[r2SCAN+rVV10] freestanding (111)-oriented Hf0.5Zr0.5O2 thin film 5 cation layers thick, cut from the ferroelectric orthorhombic Pca2_1 phase, polar axis c, Hf and Zr in alternate planes, with 3 H2O taken up on each face per 45 Å² cell (remark: the same calculation in HSE06 missed its lab check; sensitive to the arrangement of H; the k-mesh can miss a band edge): ionisation energy (from the bulk band edge, polarization's positive face) = 5.67 eV, ionisation energy (from the bulk band edge, polarization's negative face) = 7.47 eV
[one-shot HSE06 on r2SCAN+rVV10 orbitals and geometries] vacuum-separated ZrO2 (100) slab containing 5 cation planes and constructed from the nonpolar orthorhombic structure (space group Pbcn), indexed on a 5.0 × 5.6 × 5.2 Å cell, bare (remark: not checked against measurements; the Pbcn crystal isn't quite a minimum; it may have no barrier to the lower form; only metastable; the k-mesh can miss a band edge): ionisation energy (mean of both faces) = 8.05 eV, electron affinity (mean of both faces) = 2.88 eV, calculated band gap (counting any surface states) = 5.17 eV
[one-shot HSE06 on r2SCAN+rVV10 orbitals and geometries] free-standing HfO2 slab (parent phase: monoclinic P21/c, orientation: (-111), cation layers: 5), with 3 NH3 taken up on each face per 44 Å² cell (remark: not checked against measurements; sensitive to the arrangement of H; the k-mesh can miss a band edge): ionisation energy (mean of both faces) = 5.14 eV, electron affinity (mean of both faces) = 0.75 eV, calculated band gap (counting any surface states) = 4.39 eV
[r2SCAN+rVV10] a free-standing (10-10) film of 4 cation layers cut from wurtzite (P63mc) ZnO, bare (remark: not checked against measurements; the k-mesh can miss a band edge): ionisation energy (mean of both faces) = 5.92 eV, electron affinity (mean of both faces) = 4.68 eV, calculated band gap (counting any surface states) = 1.24 eV